Si3H8 adsorbed on Co/Si-terminated CoSi(100) precovered with 1.9 (EtCp) per nm², 1.56 nm² cell | r2SCAN+rVV10//rev-vdW-DF2 (remark: the same calculation in rev-vdW-DF2 missed its lab check on clean surfaces; it may split as it lands; the slab's lower magnetic state isn't used) | adsorption energy E_ads (negative = bound) -3.38 eV